gaseous RhH(CO), name: carbonylhydridorhodium by ωB97M-V without VV10//ωB97X-D3(BJ) (remark: not checked against measurements) -> mean static electronic polarizability 7.46 Å³
gaseous AlMeI, name: iodo(methyl)aluminium by ωB97M-V without VV10//ωB97X-D3(BJ) (remark: not checked against measurements) -> mean static electronic polarizability 13.0 Å³
gaseous PtOF2, name: difluorooxoplatinum by ωB97M-V without VV10//ωB97X-D3(BJ) (remark: not checked against measurements) -> mean static electronic polarizability 5.89 Å³
gaseous ZnCl2(OH2), name: aquadichlorozinc by ωB97M-V without VV10//ωB97X-D3(BJ) (remark: not checked against measurements) -> mean static electronic polarizability 9.00 Å³
gaseous ZnEt2(SMe2), name: (dimethyl sulfide)diethylzinc by ωB97M-V without VV10//ωB97X-D3(BJ) (remark: not checked against measurements) -> mean static electronic polarizability 18.7 Å³
gaseous Sn(OH), name: hydroxotin by ωB97M-V without VV10//ωB97X-D3(BJ) (remark: not checked against measurements) -> mean static electronic polarizability 8.10 Å³
gaseous LaCl2(OMe), name: dichloro(methoxo)lanthanum by ωB97M-V without VV10//ωB97X-D3(BJ) (remark: not checked against measurements) -> mean static electronic polarizability 13.4 Å³
gaseous CoMe(CO), name: carbonyl(methyl)cobalt by ωB97M-V without VV10//ωB97X-D3(BJ) (remark: not checked against measurements) -> mean static electronic polarizability 8.88 Å³
gaseous Sc(MeCp), name: (methylcyclopentadienyl)scandium by ωB97M-V without VV10//ωB97X-D3(BJ) (remark: not checked against measurements) -> mean static electronic polarizability 26.1 Å³
gaseous SiH2(NMe3), name: dihydrido(trimethylamine)silicon by ωB97M-V without VV10//ωB97X-D3(BJ) (remark: not checked against measurements) -> mean static electronic polarizability 12.9 Å³
gaseous Zr(vinyl)(OMe)3, name: trimethoxo(vinyl)zirconium by ωB97M-V without VV10//ωB97X-D3(BJ) (remark: not checked against measurements) -> mean static electronic polarizability 18.3 Å³
gaseous FeOF, name: fluorooxoiron by ωB97M-V without VV10//ωB97X-D3(BJ) (remark: not checked against measurements; a ground state's spin is unsure) -> mean static electronic polarizability 4.74 Å³
gaseous YCl2(SMe), name: dichloro(methanethiolato)yttrium by ωB97M-V without VV10//ωB97X-D3(BJ) (remark: not checked against measurements) -> mean static electronic polarizability 15.1 Å³
gaseous Hf(OEt)3, name: triethoxohafnium by ωB97M-V without VV10//ωB97X-D3(BJ) (remark: not checked against measurements) -> mean static electronic polarizability 21.5 Å³
gaseous COI2, name: diiodooxocarbon by ωB97M-V without VV10//ωB97X-D3(BJ) (remark: not checked against measurements) -> mean static electronic polarizability 13.2 Å³
gaseous TeMeCl, name: chloro(methyl)tellurium by ωB97M-V without VV10//ωB97X-D3(BJ) (remark: not checked against measurements) -> mean static electronic polarizability 10.2 Å³
gaseous Ta(NtBu)Br, name: bromo(tert-butylimido)tantalum by ωB97M-V without VV10//ωB97X-D3(BJ) (remark: not checked against measurements; a ground state's spin is unsure; spin-contaminated) -> mean static electronic polarizability 21.0 Å³
gaseous CH2NHMe, name: methylaminomethyl radical by ωB97M-V without VV10//ωB97X-D3(BJ) (remark: not checked against measurements) -> mean static electronic polarizability 6.07 Å³
gaseous PtO3, name: platinum trioxide by ωB97M-V without VV10//ωB97X-D3(BJ) (remark: not checked against measurements) -> mean static electronic polarizability 7.25 Å³
gaseous Cu(OH)(Me-amd), name: (N,N'-dimethylacetamidinato)(hydroxo)copper by ωB97M-V without VV10//ωB97X-D3(BJ) (remark: not checked against measurements) -> mean static electronic polarizability 14.9 Å³
gaseous Se(NMe2)2, name: bis(dimethylamido)selenium by ωB97M-V without VV10//ωB97X-D3(BJ) (remark: not checked against measurements) -> mean static electronic polarizability 14.5 Å³
gaseous AlH2(OSiH3), name: dihydrido(siloxo)aluminium by ωB97M-V without VV10//ωB97X-D3(BJ) (remark: not checked against measurements) -> mean static electronic polarizability 8.50 Å³
gaseous TaI3, name: tantalum triiodide by ωB97M-V without VV10//ωB97X-D3(BJ) (remark: not checked against measurements; a ground state's spin is unsure) -> mean static electronic polarizability 24.9 Å³
gaseous AgMe, name: methylsilver by ωB97M-V without VV10//ωB97X-D3(BJ) (remark: not checked against measurements) -> mean static electronic polarizability 7.47 Å³